Calculated properties

## Ir(111)-(2×2)-O (θ = 1/4, fcc sites), surface Ir atom (bonded to 9 Ir, and to Cl of the adsorbate; 1.2 Å below the adsorbate-free surface's top heavy atom; one of 3 alike) beside reacted GeCl4 (split into ClGe (on Ir) and 3 × Cl (on Ir)), adsorbate coverage of 0.98 per nm²
r2SCAN ΔSCF on r2SCAN+rVV10 geometries results
remark: its lab check passed, but had no case like this; other products may be lower
Ir 4f7/2 core-level binding energy (CLBE, Fermi-level reference, aligned to one measured peak): 60.55 eV
Ir 4f7/2 binding energy shift relative to the substrate peak: -0.26 eV
Ir 4f7/2 CLS in the initial-state approximation, relative to the substrate peak: -0.31 eV
final-state (screening) contribution to the Ir 4f7/2 binding energy shift from the substrate line: 0.05 eV